DFT results

tetragonal BGaLi<sub>2</sub>Te<sub>4</sub> in I-4 | MACE-MPA-0 (machine-learned potential) | atomic volume 27.3 Å3/atom
tetragonal AgAlNi<sub>2</sub>O<sub>4</sub> in I-42m, -1.2% biaxial strain parallel to (110) | HSE | magnetic moment 0.50 Bohr magnetons per atom
LaPt2Al in R-3m | mBEEF | average DOS within approximately ±0.2 eV of the Fermi level 0.541 states/eV per atom | mean magnitude of the group velocity on the Fermi surface 5.420 10⁵ m/s
monoclinic AlAuSe<sub>2</sub> in P2/c | GGA-PBEsol | atomic volume 21.5 Å3/atom
CrIr3 in Pm-3m | HSE (remark: doubtful) | calculated band gap E<sub>g</sub> 0.00 eV
rhombohedral CdGa<sub>4</sub>P<sub>4</sub>S in R3m | r²SCAN | lowest zone-centre optic mode frequency (negative when imaginary) 44.00 cm⁻¹ | average κ<sub>L</sub> at room temperature 23.12 W/(m K) | phonon thermal conductivity perpendicular to the c-axis at room temperature 29.66 W/(m K) | average lattice thermal conductivity of the isotopically pure crystal at room temperature 24.68 W/(m K)
tetragonal ordered In<sub>0.4</sub>Ga<sub>0.4</sub>Al<sub>0.2</sub>Sb in I-4m2 | SCAN0 | calculated band gap E<sub>g</sub> 1.16 eV
tetragonal GeHf<sub>2</sub>N<sub>4</sub> in I-42d | DFT-LDA | atomic volume 12.3 Å3/atom
Ca6Ge2O in Fm-3m | HSE (remark: without LO-TO splitting) | top zone-centre optical mode 357 cm⁻¹
tetragonal Al<sub>3</sub>Rh<sub>2</sub>Ti in P4/mmm, +1.5% biaxial strain parallel to (001) | HSE (remark: without LO-TO splitting) | top zone-centre optical mode 404 cm⁻¹
Sr5MgO6 in C2/m | r2SCAN+D3(BJ)-ATM (remark: doubtful) | electron band mass 0.55 m0
monoclinic ordered InP<sub>0.6</sub>As<sub>0.2</sub>Sb<sub>0.2</sub> in Cm, +2.25% biaxial strain parallel to (001) | r²SCAN (remark: without LO-TO splitting) | top zone-centre optical mode 314 cm⁻¹